Crystal & System & Functional & Remark & Result \\
\hline
bare Mo(110) & reaction TaCl5 → TaCl2* + Cl* + Cl* + Cl* (in which further bonds part too), 1.12 nm² cell & rev-vdW-DF2//r2SCAN+rVV10 & not checked against measurements; other bonds change too & ΔE$_r$ for forming the adsorbed products from the non-interacting reactants, with the surface annealed -5.03 eV \\
CH$_3$C(C)C(CH)CH$_3$* + O* → CH$_3$C(C)C(C)CH$_3$* + OH* on Ru(0001) & - & RPBE//rev-vdW-DF2 & not checked against measurements & reaction energy relative to isolated adsorbed species, without coadsorbate interactions 0.40 eV \\